We ran RPBE on r2SCAN geometries on tantalum on the platinum sublattice at the γ_us configuration for (111) slip by 1/6[112̄] in platinum (Pt) in Fm3̄m (remark: not checked against measurements) and found that its segregation energy at the site closest to the fault plane (negative = bound) is -0.048 eV and its E_seg at the most stable site near the fault, negative for binding is -0.079 eV.
When the NiAl(100) slab with one Si atom substituted at the Ni site 1.4 Å below its Al-terminated surface is calculated with r2SCAN+rVV10 on rescaled rev-vdW-DF2 geometries (remark: the same calculation in rev-vdW-DF2 missed its lab check on pure metals; metastable, as the impurity lies over 1 eV lower away from the site), the segregation energy E_seg with respect to the same type of site at a depth of 4.3 Å (negative if this site is favoured) is -0.25 eV.